First-principles data

Compound	Case	Method	Remark	Result
clean GaAs(001)-c(4×4)α	reaction Zn(C2H5)2(g) → ZnC2H5* + C2H5* (dissociative adsorption; ZnC2H5 goes to the As atom and C2H5 to the Ga atom) at the two atoms of one dimer (bare Ga and bare As), the dimer is the middle one of its block, 1.28 nm² cell	r2SCAN+rVV10	not checked against measurements	adsorption energy before reaction (negative if bound) -0.80 eV; reaction energy relative to the separated reactants -0.83 eV
α-AlF3(01-12) at its fivefold site	ligand transfer F* + HI → I* + HF, which hands I to a top Al atom (originally bonded to 5 F), 1.92 nm² cell	ωB97M-V//r2SCAN+rVV10	not checked against measurements	adsorption energy before reaction (negative if bound) -0.80 eV; ΔE (separated reactants → separated products) 0.49 eV
clean GaN(10-10)	reaction N2H4(g) → NH2* + NH2* (dissociative adsorption; NH2 goes to the Ga atom and NH2 to the N atom) at two bonded surface atoms (bare Ga and bare N), 1.32 nm² cell	r2SCAN+rVV10	not checked against measurements	adsorption energy before reaction (negative if bound) -2.18 eV; reaction energy relative to the separated reactants -2.03 eV
uncovered Al(111) surface	reaction BH3 → BH2* + H* (dissociative adsorption), 1.10 nm² surface cell	RPBE//r2SCAN+rVV10	not checked against measurements	adsorption energy before reaction (negative if bound) -1.07 eV; reaction energy relative to the separated reactants -0.19 eV
Si0.5Ge0.5(100)-(2×1):H (one H per dimer atom)	etch step (*Ge)(*Si)GeF2 + HF(g) → (*Si)GeF3 + *GeH (HF breaking the Ge-Ge back bond; once the site has reacted with 1 HF), at the Ge (initially F 1.75/1.77 Å, Si 2.39 Å, Ge 2.43 Å) where the 2.43 Å bond breaks, 1.22 nm² cell area	HSE06-D3(BJ)//r2SCAN+rVV10 with a ωB97M-V cluster correction	not checked against measurements; one random arrangement of the alloy	reactant adsorption energy (negative if bound) -0.41 eV; reaction energy from separated reactants to product -0.02 eV
bare monoclinic WO3(001)	reaction H2 → H* + H* (dissociative adsorption), 1.08 nm² cell	r2SCAN+rVV10	not checked against measurements	adsorption energy before reaction (negative if bound) -0.19 eV; reaction energy relative to the separated reactants 0.80 eV
dimerized Si(100)-(2×1) with one terminal Si-H bond per dimer atom	etch step (*Si)2(*SiH)Si• + COF2(g) → (*Si)2(*SiH)SiF + COF(g) (the dangling bond taking F from COF2), 1.18 nm² surface cell	rev-vdW-DF2//r2SCAN+rVV10	not checked against measurements	reactant adsorption energy (negative if bound) -0.21 eV; ΔE_rxn with reactants and products at infinite separation -0.47 eV; adsorbed product complex energy with respect to the isolated reactants -0.68 eV; desorption energy of the gas-phase product 0.21 eV
InAs(111)B-2×2 free of foreign adsorbates	reaction Ga(CH3)3(g) → Ga(CH3)2* + CH3* (dissociative adsorption) at two atoms of one trimer (bare As and bare As), 1.92 nm² surface cell	rev-vdW-DF2//r2SCAN+rVV10	not checked against measurements	adsorption energy before reaction (negative if bound) -0.53 eV; reaction energy at the most stable site found, from separated reactants to product -0.86 eV
amorphous Si3N4 with 4.3 NH2 and 4.3 NH per nm²	reaction NH2* + H2S → SH* + NH3 (surface group's replacement), 1.16 nm² supercell	r2SCAN+rVV10	not checked against measurements; one patch of a glass that a learned potential made	reactant adsorption energy (negative if bound) -0.54 eV; ΔE_rxn (separated reactants → separated products, best site found) -0.18 eV
α-Al2O3 (0001), clean surface	ligand transfer O* + BF3 → O-BF2* + F*, which hands F to a top Al atom (originally bonded to 3 O), 1.37 nm² surface cell	HSE06-D3(BJ)//r2SCAN+rVV10	not checked against measurements	adsorption energy before reaction (negative if bound) -1.63 eV
Cl-covered Ge(111)	reaction BH3(g) + Cl* → BH2* + HCl(g) (exchange with a surface group; the two bonds swap partners) at a surface Ge atom, 1.25 nm² cell	HSE06-D3(BJ)//r2SCAN+rVV10	not checked against measurements	adsorption energy before reaction (negative if bound) -0.27 eV; energy of the separated products relative to the separated reactants 0.29 eV; product-complex energy relative to the separated reactants (products adsorbed, not yet desorbed) 0.13 eV; desorption energy of the gaseous product 0.17 eV
(0001) facet of LaF3	ligand transfer F* + TiBr4 → Br* + TiFBr3, which hands Br to a top La atom (originally bonded to 9 F), 1.33 nm² surface cell	RPBE//r2SCAN+rVV10	not checked against measurements	adsorption energy before reaction (negative if bound) 0.31 eV
α-cristobalite SiO2(101) with 4.9 single silanols per nm²	reaction O-GaEt(OH)* + H2O → O-Ga(OH)2* + C2H6 (co-reactant's ligand exchange; following O-H* + GaEt3 → O-GaEt2* + C2H6 and then O-GaEt2* + H2O → O-GaEt(OH)* + C2H6; the grafted Ga is bonded to one O and one OH of the surface), 1.63 nm² cell	HSE06-D3(BJ)//r2SCAN+rVV10 with a CCSD(T) cluster correction	not checked against measurements; includes a rearrangement of the surface	reactant adsorption energy (negative if bound) -0.96 eV
a-Ta2O5 (4.7 OH/nm²)	etch step *Ta + *OH + HF(g) → *Ta-F + H2O(g) (HF turning OH into H2O), one Ta whose initial Ta–O distances are 1.90, 1.90, 1.90, 2.04, 2.09, 2.10 Å, in a 1.27 nm² cell	RPBE//r2SCAN+rVV10	not checked against measurements; one patch of a glass that a learned potential made; other bonds change too; the surface is metastable, as it has a lower form	reactant adsorption energy (negative if bound) -0.70 eV
pristine InP(110) surface	etch step CHF3(g) → CHF2 (on 1 P) + F (on 1 In) (CHF3 breaking its C-F bond), 1.47 nm² surface cell	r2SCAN+rVV10	not checked against measurements	adsorption energy before reaction (negative if bound) -0.36 eV; reaction energy from the separated reactants to the product -0.82 eV
adsorbate-free rutile GeO2(110)	etch step SOCl2(g) → Cl (on 1 Ge) + SOCl (on 1 Ge and 1 O) (SOCl2 breaking its S-Cl bond), 1.07 nm² surface cell	rev-vdW-DF2//r2SCAN+rVV10	not checked against measurements; sensitive to the slab's thickness	reactant adsorption energy (negative if bound) -0.88 eV; reaction energy from separated reactants to product -1.41 eV